DFT results

optB88-vdW+U gives neutral Zn_Te (site 1 of 2) in BeZnTe2 (Pmc21, orthorhombic) (32-atom cell) (remark: doubtful: the result may have an error that comes from the set-up or the analysis) a largest spin moment on one atom of 0.209 μB. r2SCAN+rVV10 gives Ca2Ni3AlSi4 (P-4m2) a density of states within about 0.4 eV of the Fermi level of 0.407 states/eV per atom. DFT (LDA) gives Y5Zr3N8 (R-3m, rhombohedral) a density of states within about 0.4 eV of the Fermi level of 0.210 states/eV per atom. WC predicts that the (001) facet of RbBS3 (P21/c, monoclinic) (8.4 Å film) has an ionization potential of 4.43 eV. B1WC predicts that NaHgF3 (R3c, rhombohedral) has a theoretical widest gap near the Fermi level of 3.151 eV and a theoretical gap between filled and empty levels of 3.151 eV. DFT-PBEsol gives the (11-20) facet of YTlSeTe (P-6m2, hexagonal) (4.2 Å film) an ionization potential of 5.33 eV. HSE03 gives the (110) facet of WAlO4 (C2/m, monoclinic) (14.5 Å film) a theoretical smallest direct gap of 1.754 eV. vdW-DF2 predicts that the (110) surface of TiVCrMn (P4mm) (8.2 Å film) (remark: doubtful: the cells may be in different spin or electronic states, so their differences needn't come from the stated change) has a work function of 4.21 eV. MACE-MPA-0 (machine-learned potential) gives LiFeHfTiO6 (R3, rhombohedral) a bulk modulus of 119 GPa. DFT-PBEsol gives the (110) facet of Y2Ni3 (Cmce, orthorhombic) (4.4 Å film) a surface energy of 1.70 J/m². DFT-r2SCAN gives neutral Nb_i in Mg2Nb2O7 (P-1, triclinic) (44-atom cell, from the pure elements) a formation energy of 2.19 eV. DFT-PBEsol predicts that Nb2O3 (R-3, rhombohedral) has a volume of 13.4 Å³ per atom.